Ca₂Rh₃NiGa₄ (space group #115), neutral Ga vacancy (site 2 of 3), calculated in a cell of 30 atoms by DFT-r2SCAN -> DOS near EF (about ±0.4 eV) 0.378 states/eV per atom
YPtGa₄ (space group #11), neutral Ga vacancy (6-fold site), calculated in a cell of 24 atoms by r2SCAN+SOC -> DOS near EF (about ±0.4 eV) 0.290 states/eV per atom
Sn4S3SeTe4 (space group P3m1), neutral Sn vacancy (site 1 of 4), 36-atom cell by DFT (LDA) -> DOS near EF (about ±0.4 eV) 0.311 states/eV per atom
BaAg₂Ge₂ (space group #139), Ga substitutional on Ge, 10% Ga-doped by DFT-HSE06 -> DOS near EF (about ±0.4 eV) 0.324 states/eV per atom
ordered Sn₀.₅Ge₀.₁₈₇₅Si₀.₃₁₂₅ (space group #6) by DFT-HSE06 -> DOS near EF (about ±0.4 eV) 0.058 states/eV per atom
orthorhombic SrCuO₂ by DFT-HSE06 -> DOS near EF (about ±0.4 eV) 0.121 states/eV per atom
Ti₂PdN (space group #166), neutral N vacancy, calculated in a cell of 28 atoms by rev-vdW-DF2 (remark: doubtful: the average over energy may be far from the value at the Fermi level itself, and can even change the other way) -> DOS near EF (about ±0.4 eV) 0.780 states/eV per atom
PdFe₆ (space group #12) by SCAN+rVV10 -> DOS near EF (about ±0.4 eV) 0.582 states/eV per atom, DOS spin polarization near EF -52.23 %, largest atomic spin magnetic moment 2.824 μ_B
Nb₁₄WPt (space group #65), vanadium substitutional on Nb (site 3 of 6), sublattice concentration 1/28 by DFT-HSE06 -> DOS near EF (about ±0.4 eV) 0.836 states/eV per atom
Ti₇CN₆ (space group #12) by HISS -> DOS near EF (about ±0.4 eV) 0.306 states/eV per atom
Nb₃Te₄ (space group #176) by optB88-vdW -> DOS near EF (about ±0.4 eV) 0.481 states/eV per atom
MoIrSi (space group Pnma), neutral Si vacancy, 24-atom cell by DFT (LDA) -> DOS near EF (about ±0.4 eV) 0.682 states/eV per atom
Y₄SiSb₂ (space group #122) by r2SCAN+rVV10 -> DOS near EF (about ±0.4 eV) 0.764 states/eV per atom
IrGe4 (space group C2/c), neutral Ir interstitial, 30-atom cell by r2SCAN+SOC (remark: doubtful: the cells may differ in a second way, such as a distortion that only some of them made, so their differences needn't come from the stated change) -> DOS near EF (about ±0.4 eV) 0.221 states/eV per atom
Ir3Co (space group P-6m2) by DFT-PBEsol -> DOS near EF (about ±0.4 eV) 1.150 states/eV per atom, DOS spin polarization near EF 1.30 %, largest atomic spin magnetic moment 1.653 μ_B
Pt₅AlSi (space group #123), Ga substitutional on Al, sublattice concentration 1/4 by DFT-PBEsol -> DOS near EF (about ±0.4 eV) 0.457 states/eV per atom
IrSn₂ (space group #225), Na substitutional on Ir, sublattice concentration 1/8 by SOGGA -> DOS near EF (about ±0.4 eV) 0.387 states/eV per atom
Y₂Nb₁₆C₉ (space group #160), two solute atoms far from each other by r2SCAN+SOC -> DOS near EF (about ±0.4 eV) 0.549 states/eV per atom
Y₅Co₂Pt (space group #69), Fe substitutional on Co, sublattice concentration 1/8 by DFT-r2SCAN -> DOS near EF (about ±0.4 eV) 0.849 states/eV per atom
NbPtB (space group #63) by r2SCAN+rVV10 -> DOS near EF (about ±0.4 eV) 0.378 states/eV per atom
La₂YSn (space group #123) by rMS-RPBEl -> DOS near EF (about ±0.4 eV) 1.202 states/eV per atom
La₂Au₇Al₃ (space group #10), Ga substitutional on Al (next to 2 Al and 6 Au), sublattice concentration 1/6 by DFT-r2SCAN -> DOS near EF (about ±0.4 eV) 0.427 states/eV per atom
RuH (space group #225), Ti substitutional on Ru, sublattice concentration 1/16 by SG4 -> DOS near EF (about ±0.4 eV) 0.566 states/eV per atom
RuRh₅Pd₂ (space group #139) by DFT-r2SCAN -> DOS near EF (about ±0.4 eV) 1.259 states/eV per atom